First-principles data

- (101) surface of α-cristobalite SiO2 with 4.9 Q³ silanols/nm², band of the O-H stretch of weakly hydrogen-bonded OH bonded to Hf and Si (one mode per cell) at the reacting site after the step O-HfI3* + H2S → O-HfI2(SH)* + HI (earlier: HfI4 binds at O-H and loses I as HI), computational cell 1.6 nm² in area: DFT-PBEsol (remark: not checked against measurements; the product may have lower forms; rough, from few k-points) infrared intensity (per cell, summed over both in-plane directions) 560 km/mol